We ran HSE06 on RbLiAg2Cl4 (I222) and found that its computed band gap is 2.91 eV.
When C40 chromium disilicide (P6_222) is calculated with r2SCAN, the density is 5.17 g/cm³ and the cohesive energy is 4.52 eV/atom. In the lab, it shows a density of 4980 kg/m³ (hexagonal).
We ran HSE06 on nickel difluoride (NiF2) (Pbcn) and found that its computed band gap is 6.08 eV. In the lab, NiF2 (P42/mnm) shows a band gap of 9.0 eV.
When Ba2LaTi3H3O6 (P-3m1) is calculated with r2SCAN, the shear modulus is 63 GPa and the Young's modulus is 162 GPa.